First-principles data

Calculations on ZnSnP2 (space group P-4m2, #115) with DFT-r2SCAN yield a computed VBM–CBM gap of 0.86 eV. Experimentally, ZnSnP2 (I-42d) has a band gap of 1.66 eV (298 K, direct).
With DFT-r2SCAN, we obtain for CaLaGe3 (101) (space group Cmcm, #63) a work function φ of 3.50 eV.
Calculations on (NH4)3CuAl4(NH3)F16 (space group P1, #1) with derived from HSE06, and from the study of self-trapping (r2SCAN+rVV10, with the carrier's self-interaction removed), with any spin-orbit correction yield a computed band gap (including any spin-orbit correction) minus the self-trapped hole level depth of 1.23 eV.
With r2SCAN+rVV10, we obtain for MnW4(NO)(N3)23 (space group P1, #1) a volume per atom of 14.1 Å3/atom.
Calculations on ZrPtIn (space group P-62c, #190) with DFT-r2SCAN yield a modulus of rigidity of 72 GPa and an E-modulus of 186 GPa.
With DFT-r2SCAN, we obtain for Sr3Sb2O (space group P-62m, #189) a volumetric mass density of 4.93 g/cm^3, an energy relative to the most stable decomposition products of 134 meV/atom and a cohesive energy of the solid of 3.85 eV atom⁻¹.
Calculations on MgIrGa (space group Pnma, #62) with DFT-PBEsol yield a modulus of rigidity of 30 GPa and an E-modulus of 84 GPa.
With DFT-r2SCAN, we obtain for Hf6Pt8C3 (space group P-3, #147) (without spin polarization) a volumetric mass density of 16.84 g/cm^3, a cohesive energy of the solid of 7.11 eV atom⁻¹ and a density of states at the Fermi level of 0.494 per eV per atom.
Calculations on AgV2O6 (space group Pbcn) with r2SCAN+U yield a formation enthalpy of -1.81 eV atom⁻¹.
With DFT-r2SCAN, we obtain for K2La4O4Te3 (space group I4/mmm, #139) a weighted surface energy of the Wulff shape of 0.29 J/m², a fractional area of the dominant set of symmetry-equivalent faces on the Wulff polyhedron of 68 %, a flatness of the crystal's equilibrium form of 4.7, a Wulff shape elongation of 1, a sphericity of the equilibrium crystal shape of 0.65 and a formation energy at a particle size of 5 nm of -2.673 eV atom⁻¹.
With DFT-r2SCAN, we obtain for YCo4Si (space group P-6m2, #187) a computed VBM–CBM gap of 0.00 eV.
Calculations on Na3SrBiO5 (space group C2/m) (against: water) with G₀W₀@r2SCAN yield a computed G0W0 band gap of 3.55 eV.